formula & system & method & remark & quadrupole interaction constant C_Q of the ⁷¹Ga nucleus [MHz] \\
\hline
amorphous Ga-Zn oxide (Ga:Zn = 5:1) & Ga atom (bonded to 5 O; 3.37 Å from the defect) at interstitial H (charge -1; as a hydroxyl; nearest metals Ga at 2.4 Å, Ga at 2.6 Å, Ga at 2.7 Å, Zn at 3.0 Å and Ga at 3.2 Å) & HSE06 on r2SCAN geometries & such values missed their lab check; a learned potential made the glass; metals trap two of the electrons & 17.2 \\